crystal  system  functional  remark  result
amorphous SiO2 of ordinary density, built by bond switching  reaction Si-O + NH3 → Si-NH2 + H-O of one molecule with one Si-O bond, mean over 3 typical bonds  PBE0-D3(BJ) on r²SCAN+rVV10 geometries  the same calculation in r2SCAN+rVV10 missed its lab check on reaction energies; the glass is a bond-switching model; at some sites the attacked bond doesn't fully break  reaction energy relative to the gas-phase molecule and the pristine glass (negative = exothermic) 1.19 eV
the reaction CH3C* → CH3* + C* on Si-terminated PtSi(011) (axes b < a < c)  -  optB88-vdW//rev-vdW-DF2  not checked against measurements; the surface itself rearranges  reaction energy at infinite separation of the adsorbed species 0.43 eV
amorphous WO3 with 4.1 OH per nm² (a model of tungsten's native oxide)  reaction Ru(tmm)(CO)3 → Ru(tmm)(CO)2* + CO (Ru(tmm)(CO)3 = tricarbonyl(trimethylenemethane)ruthenium) at a full inhibitor layer of acetic acid (bound by AcOH + OH* → C2H3O2* + H2O; 3.4 per nm²), less one molecule per cell,, 1.46 nm² cell  r²SCAN+rVV10  not checked against measurements; one patch of a glass that a learned potential made; the separated products may be too high  reaction energy from the separated reactants to the separated products 0.93 eV
the reaction AlH2Cl* → AlHCl* + H* on Al-terminated Al3Ta(110)  -  r²SCAN+rVV10//rev-vdW-DF2  this method puts whole depositions too far uphill  reaction energy at infinite separation of the adsorbed species 0.77 eV
W(110) with 8.0 F/nm² on the terrace  etch step *WOF3 + *F → WOF4(g) (the W is an adatom, and takes F from the terrace), 1.13 nm^2 surface supercell  RPBE//r²SCAN+rVV10  not checked against measurements  reaction energy including product desorption 1.34 eV; reaction energy with the adsorbed products as the final state 0.85 eV; energy of the desorbed gaseous product relative to its adsorbed state 0.49 eV
MoI(ads) → Mo(ads) + I(ads) on Si-covered Mo(110) (14.3 Si atoms/nm²)  cell cross-section 1.12 nm^2  r²SCAN+rVV10//rev-vdW-DF2  this method puts whole depositions too far uphill; the surface itself rearranges; an adsorbed state may be short-lived  reaction energy at infinite separation of the adsorbed species 0.26 eV
elementary step Rh(CH$_{3}$)(CO)$_{2}$* → Rh(CO)$_{2}$* + CH$_{3}$* on RhAl(110) with mixed Al/Rh termination  -  optB88-vdW//rev-vdW-DF2  this method puts whole depositions too far uphill  reaction energy at infinite separation of the adsorbed species -0.32 eV
otherwise uncovered Si$_{0.25}$Ge$_{0.75}$(001)-2×1, commensurate with the silicon lattice at −3.0% strain  reaction H* + H* → H2(g) (recombinative desorption) at neighbouring atoms of two dimers in one row (Si-H and Si-H), periodic surface cell, 2.36 nm²  HSE06-D3(BJ)//r²SCAN+rVV10  not checked against measurements; a state with two lone dangling bonds may have a lower, spin-polarized form; one random arrangement of the alloy  ΔE$_{rxn}$ (separated products) 1.67 eV; ΔE(ads. products), pre-desorption reaction energy 1.57 eV; energy needed to release the adsorbed product into the gas phase 0.10 eV
elementary step SiHCH$_{3}$* → CH$_{3}$* + SiH* on CoSi(100) with mixed Co/Si termination  -  optB88-vdW//rev-vdW-DF2  not checked against measurements  reaction energy at infinite separation of the adsorbed species 0.53 eV
cyclo[CH(SiCl)CHCHCHCH]* → cyclo[CH(Si)CHCHCHCH]* + Cl* on Si-terminated IrSi(011) (b < a < c)  -  optB88-vdW//rev-vdW-DF2  not checked against measurements  reaction energy at infinite separation of the adsorbed species -0.04 eV
the reaction Ti(CH3CH(CH3)O)4(NH)* → Ti(CH3CH(CH3)O)3(NH)* + CH3CH(CH3)O* on N/Ti-terminated TiN(100)  -  r²SCAN+rVV10//rev-vdW-DF2  this method puts whole depositions too far uphill  reaction energy at infinite separation of the adsorbed species 0.05 eV
AlFI$_{2}$(ads) → AlI$_{2}$(ads) + F(ads) on NiAl(110) with mixed Al/Ni termination  -  r²SCAN+rVV10//rev-vdW-DF2  this method puts whole depositions too far uphill; a bond is so stretched that an adsorbate may be little more than its pieces  reaction energy at infinite separation of the adsorbed species 1.02 eV
the reaction CCCCC* → CCCC* + C* on Ru(0001)  -  rev-vdW-DF2  not checked against measurements  reaction energy at infinite separation of the adsorbed species -0.21 eV
H-covered Si(001)-2×1, with one Ge atom in the nearest like top site that isn't bonded to the site  reaction H* + H* → H2(g) (recombinative desorption) at neighbouring atoms of two dimers in one row (Si-H and Si-H), periodic surface cell, 2.36 nm²  RPBE//r²SCAN+rVV10  not checked against measurements  ΔE$_{rxn}$ (separated products) 2.09 eV; ΔE(ads. products), pre-desorption reaction energy 2.11 eV; energy needed to release the adsorbed product into the gas phase -0.02 eV
scission of chemisorbed RuH$_{2}$(PF$_{3}$) into adsorbed RuH$_{2}$ and adsorbed PF$_{3}$ on CsCl-type RuSi(110) with Ru/Si termination  -  optB88-vdW//rev-vdW-DF2  this method puts whole depositions too far uphill  reaction energy at infinite separation of the adsorbed species 0.18 eV
amorphous Si$_{2}$N$_{2}$O substrate exposing 1.7 NH$_{2}$, 3.4 OH and 3.4 NH sites per square nanometer  reaction O-H* + MoCl5 → O-MoCl4* + HCl, simulation cell cross-section 1.18 nm²  rev-vdW-DF2//r²SCAN+rVV10  not checked against measurements; its edge-sharing tetrahedra may be unusually reactive; one patch of a glass that a learned potential made; the slab has a lower form  energy change of reaction from isolated reactants to adsorbed products -0.72 eV; reaction energy from the separated reactants to the separated products -0.68 eV; energy cost of desorbing the volatile by-product 0.04 eV